First-principles data

Calculations on Ni on the Ga site (Ni_Ga) in tetragonal AlGaSb2 (P-4m2) (ordered alloy) with DD-RSH-CAM (remark: this charge state isn't settled) yield a shortest Ni–Sb separation, defect charge -1 of 2.64 Å and an off-centre displacement of the Ni atom at charge -1 of 0.11 Å.